First-principles data

| Formula | Case | Functional | Remark | Result |
|---|---|---|---|---|
| splitting of adsorbed O₂ into 2 adsorbed oxygen atoms on the rhodium (111) surface carrying 1.3 cyclopentadienyl groups per square nanometer | 1.57 nm² cell | RPBE//rev-vdW-DF2 | not checked against measurements | energy change of the surface reaction, each species adsorbed on its own -2.42 eV |
| 5-atom zinc nucleus on the clean monoclinic HfO₂(-111) surface | lowest form found, unreacted with the surface | DFT (PBEsol) | the same calculation in r2SCAN+rVV10 missed its lab check | energy gain per atom on clustering of isolated adatoms (positive if clustering is favourable) 0.33 eV; single-atom removal energy, referenced to an isolated adatom on the surface 0.49 eV; formation energy per atom with respect to bulk metal 0.88 eV; average energy per atom needed to remove all atoms of the cluster from the surface to vacuum as free atoms 0.71 eV; energy required to break up into separate 3- and 2-atom clusters on the surface 0.69 eV |
| the reaction SiI3OC(CH3)(CHC(CH3)(O))* → acac* + SiI3* on Si-terminated PtSi(011) (axes b < a < c) | acac: acetylacetonate | harmonic transition-state theory on rev-vdW-DF2 | this method missed its lab check on barriers; a lower, chelated state may have been missed; only an estimate, as no saddle converged | decadic logarithm of the forward rate coefficient in s⁻¹ at 200 °C 2.4; decadic logarithm of the forward rate coefficient in s⁻¹ at 300 °C 4.4; decadic logarithm of the forward rate coefficient in s⁻¹ at 400 °C 5.9 |
| subsurface H migration toward the (111) surface of Ir | 1.7 H atoms/nm², from its most stable site up to 2.15 Å deep to that on the surface | BEEF-vdW on rescaled rev-vdW-DF2 geometries | - | overall ΔE‡ (no ZPE correction) 0.04 eV |
| amorphous InGaZnO₄ with a low mass density of 4.75 g cm⁻³ | O atom (neighbours Ga at 1.84 Å (which has 4 O), In at 2.08 Å (5 O), In at 2.13 Å (5 O)), defect-free, quenched sample 4 | HSE06 ΔSCF on r2SCAN geometries | not checked against measurements; a learned potential made the glass | O 1s XPS binding energy shift vs. the mean over O atoms in the defect-free film -0.16 eV |
| Ru(0001)-p(2×2)-O (θ = 1/4, hcp sites) | surface Ru atom (bonded to 9 Ru, and to O of the adsorbate; 1.2 Å below the adsorbate-free surface's top heavy atom) beside intact adsorbed EtCOOH, coverage 0.99 per nm² | r2SCAN ΔSCF on r2SCAN+rVV10 geometries | its lab check passed, but had no case like this | Ru 3d5/2 XPS peak position on a Fermi-referenced binding-energy scale calibrated with one measured line 279.75 eV; ΔEB(Ru 3d5/2) relative to the substrate line -0.24 eV; initial-state Ru 3d5/2 chemical shift referenced to the substrate signal -0.20 eV; final-state relaxation term in BE(Ru 3d5/2) − BE(substrate Ru 3d5/2) -0.04 eV |
| Si(100)-(2×1), with one OH and one H on each dimer, and every OH on the same side of the row | loss peak (mostly the O-H stretch of OH bonded to Si) in the infrared difference spectrum (after less before, reacting groups only, field normal to the surface, 20 cm-1 line width) of the step O-H* + SiMe3(NMe2) → O-SiMe3* + HNMe2, 1.2 nm² cell | r2SCAN+rVV10 | the product may have lower forms | harmonic frequency ω 3785 1/cm |
| MoO₂(CH₃)Br adsorbed on the Mo(111) surface | - | rev-vdW-DF2 | this method missed its lab check | energy of formation from Mo(s), HBr(g), CH₄(g), H₂O(g) and H₂(g) -4.96 eV |
| dissociation of adsorbed AlBrCl₃ into AlCl₃* and Br* on Al-terminated Al₃Ta(110) | - | rev-vdW-DF2 | this method puts whole depositions too far uphill | energy change of the surface reaction, each species adsorbed on its own -0.25 eV |
| SiO₂(101) (α-cristobalite) with a surface hydroxyl density of 4.9 nm⁻² in the form of single silanols | etch step (*O)3SiF + HF(g) → (*O)2SiF2 + *OH (HF breaking the Si-O back bond, with a neighbouring group of the surface as the proton's relay), 1.63 nm² cell | r2SCAN+rVV10 | - | silicon-fluorine distance in the transition-state geometry, for the bond that forms 1.73 Å; O-H distance at the transition state (a bond that the reaction forms, shorter of two) 0.98 Å; O-H distance at the transition state (a bond that the reaction forms, longer of two) 1.55 Å; F-H separation at the saddle point (bond broken in the reaction) 2.01 Å; O-H separation at the saddle point (bond broken in the reaction) 1.04 Å; Si-O separation at the saddle point (bond broken in the reaction) 1.71 Å |
| Y adatom on a free-standing 1T-SnS₂ monolayer containing a single top-layer S vacancy | - | HSE06+rVV10 on r2SCAN+rVV10 geometries | not checked against measurements | ΔE‡ for passage through the sheet from the most stable site 2.75 eV |
| isolated Ti⁰–Zn⁰ atom pair | lowest electronic state found, head-on collision, by centre-of-mass energy | scalar-relativistic r2SCAN | not checked against measurements; r2SCAN's free Ti atom has a configuration that isn't the lowest in CCSD(T) | minimum internuclear distance at a collision energy of 1 eV 2.011 Å; minimum internuclear distance at a collision energy of 3 eV 1.808 Å; minimum internuclear distance at a collision energy of 10 eV 1.518 Å; minimum internuclear distance at a collision energy of 30 eV 1.243 Å; minimum internuclear distance at a collision energy of 100 eV 0.964 Å |